Task: estimate the hybrid DFT (HSE06) result for a nitrogen dopant on an oxygen site (NO) in Bi2WO6 (bismuth tungstate) (Pca2_1) (at (0.23, 0.27, 0.85), Wyckoff 4a) (remark: further charges may be stable).
Answer: transition level above valence band (+3/+2) 0.42 eV, transition level below conduction band (+3/+2) 2.93 eV, transition level above valence band (+2/-1) 1.44 eV and transition level below conduction band (+2/-1) 1.92 eV